When trigonal Cs3Sc(PO4)2 (space group P-3m1) is calculated with HSE06, the calculated least direct gap is 6.19 eV.

When triclinic Pb2Se11 (space group P1) is calculated with HSE06, the calculated least direct gap is 1.51 eV and the calculated band gap with spin-orbit coupling is 1.16 eV.

When orthorhombic CdGeS (space group Imm2) is calculated with HSE06, the calculated least direct gap is 0.77 eV.

We ran r2SCAN+D4 on triclinic GeTe2Se2S6O18F6 (space group P-1) and found that its calculated least direct gap is 1.64 eV.

We ran HSE06 on Cs2CuTaSe4 (space group Fddd) and found that its calculated least direct gap is 2.91 eV.

When orthorhombic InPa3N6 (space group Cmc2_1) is calculated with r2SCANh, the calculated least direct gap is 2.76 eV, the calculated band gap with spin-orbit coupling is 2.42 eV, the density is 10.31 g/cm³ and the energy above competing phases is 43 meV/atom.

We ran HSE06 on tetragonal SiS2 (space group I-42d) and found that its calculated least direct gap is 3.98 eV, its density is 2.00 g/cm³ and its energy above competing phases is 45 meV/atom. In experiments on SiS2 (Ibam), the density is 2020 kg/m³, or 2.02 g/cm³ (298 K).

We ran r2SCAN+U on orthorhombic RbCuO (space group Cmcm) and found that its calculated least direct gap is 1.65 eV and its calculated band gap with spin-orbit coupling is 1.65 eV.

We ran HSE06 on monoclinic Lu4In2O9 (space group C2/c) and found that its calculated least direct gap is 3.71 eV, its density is 8.62 g/cm³ and its energy above competing phases is 77 meV/atom.

We ran HSE06 on TbBiO3 (space group R-3) (remark: 4f levels left out) and found that its calculated least direct gap is 4.10 eV and its calculated band gap with spin-orbit coupling is 3.91 eV.

We ran HSE06 on hexagonal Ra3GaN3 (space group P6_3/m) and found that its calculated least direct gap is 0.59 eV and its calculated band gap with spin-orbit coupling is 0.48 eV.

We ran HSE06 on monoclinic K4SnSi7As12 (space group C2/c) and found that its calculated least direct gap is 1.61 eV.

We ran HSE06 on rhombohedral Mg13Se7S6 (space group R-3) and found that its calculated least direct gap is 3.23 eV.

When trigonal MgBr2 (space group P-3m1) is calculated with HSE06, the calculated least direct gap is 5.58 eV. As measured, it has a band gap of 8.2 eV.

We ran HSE06 on monoclinic FeTlAlH6 (space group C2/m) and found that its calculated least direct gap is 2.62 eV and its calculated band gap with spin-orbit coupling is 2.34 eV.

When α-LiFeO2-type LiInO2 is calculated with HSE06, the calculated least direct gap is 4.10 eV.

When tetragonal Be3I4Br2 (space group I-42d) is calculated with HSE06+D3, the calculated least direct gap is 4.96 eV, the density is 4.56 g/cm³ and the energy above competing phases is 12 meV/atom.

When KSbSe2 (space group Cc) is calculated with HSE06, the calculated least direct gap is 2.12 eV and the calculated band gap with spin-orbit coupling is 1.96 eV.

When Ti3Po2O10 (space group P-4m2) is calculated with HSE06, the calculated least direct gap is 2.80 eV, the calculated band gap with spin-orbit coupling is 1.90 eV, the density is 6.96 g/cm³ and the energy above competing phases is 212 meV/atom.

We ran HSE06 on YIr2O6 (space group P-31m) and found that its calculated least direct gap is 0.89 eV.

When monoclinic MgInGaTe2Se2 (space group C2) is calculated with HSE06, the calculated least direct gap is 1.99 eV.

We ran r2SCAN+U on monoclinic Cu2Ti3O8 (space group C2/m) and found that its calculated least direct gap is 2.18 eV.

We ran HSE06 on tetragonal LiCuIn2Te4 (space group I-4) and found that its calculated least direct gap is 1.58 eV.

When ullmannite-type IrSbSe (space group P213) is calculated with SCAN, the calculated least direct gap is 1.59 eV.

We ran HSE06 on orthorhombic Ga2GeO5 (space group Pnnm) and found that its calculated least direct gap is 4.48 eV.

We ran HSE06 on trigonal BaCu2SiTe4 (space group P3_121) and found that its calculated least direct gap is 1.93 eV.

We ran HSE06 on rhombohedral CdInTeI (space group R3m) and found that its calculated least direct gap is 1.88 eV and its calculated band gap with spin-orbit coupling is 1.66 eV.

When SiB4O8 (space group Pmn21) is calculated with r²SCAN, the calculated least direct gap is 6.99 eV.

We ran HSE06 on tetragonal Ba3Zr2O7 (space group I4/mmm) and found that its calculated least direct gap is 4.87 eV, its density is 6.13 g/cm³ and its energy above competing phases is -1 meV/atom.

When orthorhombic CrMoN4 (space group Pmmn) is calculated with HSE06, the calculated least direct gap is 1.00 eV.

We ran r2SCAN0 on monoclinic Tm2ZrO5 (space group C2/m) (remark: 4f levels left out) and found that its calculated least direct gap is 6.88 eV.

When BaCu2GeO4 (space group I41/acd) is calculated with r2SCAN+U, the calculated least direct gap is 2.61 eV.